Computed values

- BaAgOH [P4/nmm]: PBEsol atomic volume 15 Å³ per atom
- ordered Mg0.2Cd0.4Zn0.4Te [I-4m2]: vdW-DF3-opt2 calculated band gap Eg 1.0 eV